Calculated properties

* Al3Cu2 (P-3m1), N interstitial: RPBE + defect scattering theory (remark: not checked against measurements) residual resistivity in the dilute limit (averaged over directions) 20.9 μΩ cm per at.%